Calculated properties

Formula	Space group	Method	Enthalpy of formation [eV per atom]	experiment
Fe6GeSi	Fm-3m	r2SCAN meta-GGA	-0.14	-
orthorhombic TiPdSi	Pnma, #62	r2SCAN meta-GGA	-0.87	-
V2Fe4H	P4/mmm	r2SCAN meta-GGA	-0.09	-
ZnMoO4	I41md	r2SCAN meta-GGA	-1.88	ZnMoO4 (P-1): formation enthalpy = -1139.7 kJ/mol
ThPa3Co4Sn4	P-62m	r2SCAN meta-GGA	-0.33	-
ZnSnS3	R3m	r2SCAN+rVV10	-0.60	-
Zr4AsSBr4	P-3m1	vdW-DF3-opt2	-1.35	-
LiCaCu2N2	P-4m2	r2SCAN meta-GGA	-0.34	-